Computed values

Ba2HfO6Ta [Fm-3m], neutral vacant O site by r²SCAN => change of the net moment by a vacancy 0.00 μB
BiLaNd6O12 [R-3] by G₀W₀@r2SCAN (remark: 4f levels left out) => computed band gap by G0W0 4.56 eV
BaGeLaPd4Si3 [P4/nmm] by r²SCAN => shear modulus 39 GPa, Young's modulus 99 GPa
InGeTe2 [R-3m], (10-17) surface by r2SCAN+rVV10 => work function 4.46 eV
cubic Dy2O3 by r²SCAN => depth of the self-trapped hole's level 1.45 eV, hole self-trapping energy 0.48 eV
BiPtTe [Pca21] by r²SCAN => net magnetic moment 0.00 μB/atom
KPbOF [F-43m] by HSE06 => computed least direct gap 3.86 eV
ordered Li3Sb0.5As0.5 [I41/amd], H interstitial by the study of a defect (r2SCAN, against HSE06's band edges) => defect's formation energy in mid-gap, under the growth that favours it 1.41 eV
Zr3Ti2ZnSb3 [P63/mcm] by r2SCAN+rVV10 => volume 19.6 Å³/atom
Lu4Si6P3N17 [Cm] by r²SCAN => shear modulus 95 GPa, Young's modulus 244 GPa
AlAsGe2 [Pmm2], H interstitial by r2SCAN+rVV10, against HSE06's band edges => defect's donor level, below the conduction-band bottom 0.49 eV, defect's acceptor level, above the valence-band top 0.44 eV, defect's deepest level, from the nearer band edge 0.44 eV, formation energy of interstitial H⁺ at the valence-band top 1.29 eV
ordered Cs2Li2CuGaSe2.5S1.5 [C2] by r²SCAN => formation energy -1.20 eV/atom